Computed values

Crystal; Symmetry; Method; Result
SrLaCu; Pmma; r2SCAN meta-GGA; "lanthanum 5d occupation number per atom 2.5; barycentre of the filled part of the La 5d band referenced to the Fermi energy -1.52 eV; lanthanum 4f occupation number per atom 0.1; barycentre of the filled part of the La 4f band referenced to the Fermi energy -1.51 eV; copper 3d occupation number per atom 9.7; barycentre of the filled part of the Cu 3d band referenced to the Fermi energy -3.27 eV"
Au2GeV2Se4; P21/c; r2SCAN+rVV10; "gold 5d occupation number per atom 9.6; barycentre of the filled part of the Au 5d band referenced to the Fermi energy -4.65 eV; germanium 4s occupation number per atom 1.7; barycentre of the filled part of the Ge 4s band referenced to the Fermi energy -8.39 eV; germanium 4p occupation number per atom 2.7; barycentre of the filled part of the Ge 4p band referenced to the Fermi energy -4.08 eV"
BaTb2PdO5; P4/mbm; r2SCAN meta-GGA; "oxygen 2p occupation number per atom 5.0; barycentre of the filled part of the O 2p band referenced to the valence band edge E_v -2.55 eV"
BiNiIrO6; P42nm; r2SCAN+U; "bismuth 6s occupation number per atom 1.2; barycentre of the filled part of the Bi 6s band referenced to the valence band edge E_v -9.26 eV; bismuth 6p occupation number per atom 1.1; barycentre of the filled part of the Bi 6p band referenced to the valence band edge E_v -5.04 eV; nickel 3d occupation number per atom 8.1; barycentre of the filled part of the Ni 3d band referenced to the valence band edge E_v -2.97 eV"
La2AuSn; Amm2; r2SCAN meta-GGA; "lanthanum 5d occupation number per atom 2.0; barycentre of the filled part of the La 5d band referenced to the Fermi energy -2.05 eV; lanthanum 4f occupation number per atom 0.1; barycentre of the filled part of the La 4f band referenced to the Fermi energy -1.58 eV; gold 5d occupation number per atom 9.5; barycentre of the filled part of the Au 5d band referenced to the Fermi energy -4.86 eV"
PdCuSb4; P21/c; r2SCAN meta-GGA; "palladium 4d occupation number per atom 9.2; barycentre of the filled part of the Pd 4d band referenced to the Fermi energy -3.85 eV; copper 3d occupation number per atom 9.7; barycentre of the filled part of the Cu 3d band referenced to the Fermi energy -3.73 eV; antimony 5s occupation number per atom 1.8; barycentre of the filled part of the Sb 5s band referenced to the Fermi energy -9.24 eV"
Cs5S3; I4/m; r2SCAN+rVV10; "cesium 5p occupation number per atom 5.9; barycentre of the filled part of the Cs 5p band referenced to the valence band edge E_v -8.62 eV; sulfur 3p occupation number per atom 5.2; barycentre of the filled part of the S 3p band referenced to the valence band edge E_v -0.81 eV"
LaRh4Sn; F-43m; r2SCAN meta-GGA; "tin 5s occupation number per atom 1.4; barycentre of the filled part of the Sn 5s band referenced to the Fermi energy -7.43 eV; tin 5p occupation number per atom 2.3; barycentre of the filled part of the Sn 5p band referenced to the Fermi energy -3.51 eV"
ScNi5Al2; I4/mmm; r2SCAN meta-GGA; "scandium 3d occupation number per atom 2.0; barycentre of the filled part of the Sc 3d band referenced to the Fermi energy -2.46 eV; nickel 3d occupation number per atom 8.9; barycentre of the filled part of the Ni 3d band referenced to the Fermi energy -2.02 eV; aluminum 3p occupation number per atom 2.5; barycentre of the filled part of the Al 3p band referenced to the Fermi energy -4.45 eV"
FeRh4IrPt2; P2/m; r2SCAN meta-GGA; "platinum 5d occupation number per atom 8.9; barycentre of the filled part of the Pt 5d band referenced to the Fermi energy -3.73 eV"
La4IrAsTe2; P2/m; r2SCAN+rVV10; "lanthanum 5d occupation number per atom 2.0; lanthanum 4f occupation number per atom 0.2; barycentre of the filled part of the La 4f band referenced to the Fermi energy -2.29 eV; iridium 5d occupation number per atom 8.0; barycentre of the filled part of the Ir 5d band referenced to the Fermi energy -2.69 eV; arsenic 4s occupation number per atom 1.5"
Ag2HfAs2O6; C2/m; r2SCAN meta-GGA; "silver 4d occupation number per atom 9.8; barycentre of the filled part of the Ag 4d band referenced to the valence band edge E_v -3.18 eV; hafnium 5d occupation number per atom 1.7; barycentre of the filled part of the Hf 5d band referenced to the valence band edge E_v -4.33 eV; arsenic 4s occupation number per atom 1.0; barycentre of the filled part of the As 4s band referenced to the valence band edge E_v -8.44 eV"
La2MgNi3Sb4; P-4m2; r2SCAN meta-GGA; "lanthanum 5d occupation number per atom 2.3; barycentre of the filled part of the La 5d band referenced to the Fermi energy -2.98 eV; lanthanum 4f occupation number per atom 0.2; barycentre of the filled part of the La 4f band referenced to the Fermi energy -1.72 eV; nickel 3d occupation number per atom 9.0; barycentre of the filled part of the Ni 3d band referenced to the Fermi energy -1.93 eV"
FeSnF4; P-1; r2SCAN+U; "fluorine 2p occupation number per atom 5.7; barycentre of the filled part of the F 2p band referenced to the valence band edge E_v -5.40 eV"
HoNi5Ge3; Pnma; r2SCAN meta-GGA; "holmium 5d occupation number per atom 2.3; barycentre of the filled part of the Ho 5d band referenced to the Fermi energy -3.18 eV; nickel 3d occupation number per atom 8.9; barycentre of the filled part of the Ni 3d band referenced to the Fermi energy -2.14 eV; germanium 4s occupation number per atom 1.4; barycentre of the filled part of the Ge 4s band referenced to the Fermi energy -9.66 eV"
CaLa2MnO6; R-3; r2SCAN+U; "lanthanum 5d occupation number per atom 1.2; barycentre of the filled part of the La 5d band referenced to the valence band edge E_v -2.15 eV; lanthanum 4f occupation number per atom 0.2; barycentre of the filled part of the La 4f band referenced to the valence band edge E_v -1.36 eV; manganese 3d occupation number per atom 4.7; barycentre of the filled part of the Mn 3d band referenced to the valence band edge E_v -3.39 eV"
Sr2NbWO6; Fm-3m; r2SCAN+U; "niobium 4d occupation number per atom 2.7; barycentre of the filled part of the Nb 4d band referenced to the valence band edge E_v -6.34 eV; tungsten 5d occupation number per atom 3.9; barycentre of the filled part of the W 5d band referenced to the valence band edge E_v -4.00 eV; oxygen 2p occupation number per atom 5.1; barycentre of the filled part of the O 2p band referenced to the valence band edge E_v -5.25 eV"
Mg2Ni2Zn; Immm; r2SCAN meta-GGA; "nickel 3d occupation number per atom 9.1; barycentre of the filled part of the Ni 3d band referenced to the Fermi energy -1.63 eV; zinc 3d occupation number per atom 10; barycentre of the filled part of the Zn 3d band referenced to the Fermi energy -7.28 eV"
Zn2In2Ga3; C2/m; r2SCAN meta-GGA; "gallium 4s occupation number per atom 1.3; barycentre of the filled part of the Ga 4s band referenced to the Fermi energy -5.55 eV; gallium 4p occupation number per atom 2.1; barycentre of the filled part of the Ga 4p band referenced to the Fermi energy -4.03 eV"
Rb3Ce2AcSe6; C2/m; r2SCAN+rVV10; "actinium 5f occupation number per atom 0.4; barycentre of the filled part of the Ac 5f band referenced to the valence band edge E_v -2.31 eV; selenium 4p occupation number per atom 4.8; barycentre of the filled part of the Se 4p band referenced to the valence band edge E_v -2.50 eV"
Cm(NO3)(SO4)·3H2O; P21/m; r2SCAN+rVV10; "nitrogen 2p occupation number per atom 1.8; barycentre of the filled part of the N 2p band referenced to the valence band edge E_v -8.41 eV; hydrogen 1s occupation number per atom 0.4; barycentre of the filled part of the H 1s band referenced to the valence band edge E_v -7.15 eV; per-atom curium 6d orbital population (occupied states) 1.1; centroid of the occupied Cm 6d PDOS (VBM set to zero) -4.21 eV"
C9H7NaO7; P-1; r2SCAN+rVV10; "hydrogen 1s occupation number per atom 0.5; barycentre of the filled part of the H 1s band referenced to the valence band edge E_v -6.37 eV; carbon 2p occupation number per atom 2.5; barycentre of the filled part of the C 2p band referenced to the valence band edge E_v -4.87 eV; oxygen 2p occupation number per atom 4.8; barycentre of the filled part of the O 2p band referenced to the valence band edge E_v -3.49 eV"
Rb2Hg3ZnF12; R-3m; r2SCAN meta-GGA; "fluorine 2p occupation number per atom 5.7; barycentre of the filled part of the F 2p band referenced to the Fermi energy -2.69 eV"
Bi2InSe4; R-3m; r2SCAN+rVV10; "bismuth 6s occupation number per atom 2.0; barycentre of the filled part of the Bi 6s band referenced to the Fermi energy -11.24 eV; bismuth 6p occupation number per atom 2.4; indium 5s occupation number per atom 1.3; barycentre of the filled part of the In 5s band referenced to the Fermi energy -4.97 eV; indium 5p occupation number per atom 1.4"
C12H12NaO12Y; C2221; r2SCAN+rVV10; "yttrium 4d occupation number per atom 1.2; barycentre of the filled part of the Y 4d band referenced to the valence band edge E_v -4.09 eV; hydrogen 1s occupation number per atom 0.5; barycentre of the filled part of the H 1s band referenced to the valence band edge E_v -5.89 eV; carbon 2p occupation number per atom 2.4; barycentre of the filled part of the C 2p band referenced to the valence band edge E_v -4.95 eV"
YCoZn2; Cmcm; r2SCAN meta-GGA; "yttrium 4d occupation number per atom 2.6; barycentre of the filled part of the Y 4d band referenced to the Fermi energy -2.28 eV; cobalt 3d occupation number per atom 8.0; barycentre of the filled part of the Co 3d band referenced to the Fermi energy -1.92 eV; zinc 3d occupation number per atom 9.9; barycentre of the filled part of the Zn 3d band referenced to the Fermi energy -7.31 eV"
LaPtTl; P-62m; r2SCAN meta-GGA; "thallium 6s occupation number per atom 1.3; barycentre of the filled part of the Tl 6s band referenced to the Fermi energy -6.78 eV; thallium 6p occupation number per atom 1.9; barycentre of the filled part of the Tl 6p band referenced to the Fermi energy -2.36 eV"
MgHf2Co2Ir2Al; P-4m2; r2SCAN meta-GGA; "hafnium 5d occupation number per atom 3.2; barycentre of the filled part of the Hf 5d band referenced to the Fermi energy -2.88 eV; cobalt 3d occupation number per atom 7.9; barycentre of the filled part of the Co 3d band referenced to the Fermi energy -1.82 eV; iridium 5d occupation number per atom 8.1; barycentre of the filled part of the Ir 5d band referenced to the Fermi energy -3.13 eV"
KTl2Sn2Br7; Imm2; r2SCAN+rVV10; "potassium 3p occupation number per atom 6.0; barycentre of the filled part of the K 3p band referenced to the valence band edge E_v -13.88 eV; thallium 6s occupation number per atom 1.9; barycentre of the filled part of the Tl 6s band referenced to the valence band edge E_v -4.54 eV; thallium 6p occupation number per atom 0.8; tin 5s occupation number per atom 1.8"
C3H3F3N4; P21/c; r2SCAN+rVV10; "carbon 2p occupation number per atom 1.8; barycentre of the filled part of the C 2p band referenced to the valence band edge E_v -6.78 eV; hydrogen 1s occupation number per atom 0.5; barycentre of the filled part of the H 1s band referenced to the valence band edge E_v -7.95 eV; nitrogen 2p occupation number per atom 3.7; barycentre of the filled part of the N 2p band referenced to the valence band edge E_v -4.88 eV"
C10H12N4O5S2Zn; C2/c; r2SCAN+rVV10; "nitrogen 2p occupation number per atom 3.9; barycentre of the filled part of the N 2p band referenced to the valence band edge E_v -5.54 eV; hydrogen 1s occupation number per atom 0.5; barycentre of the filled part of the H 1s band referenced to the valence band edge E_v -7.10 eV; sulfur 3p occupation number per atom 3.8; barycentre of the filled part of the S 3p band referenced to the valence band edge E_v -3.88 eV"
K5NaCe2(SO4)6; C2/m; r2SCAN+U; "sulfur 3p occupation number per atom 1.2; barycentre of the filled part of the S 3p band referenced to the valence band edge E_v -7.98 eV; oxygen 2p occupation number per atom 4.9; barycentre of the filled part of the O 2p band referenced to the valence band edge E_v -4.68 eV"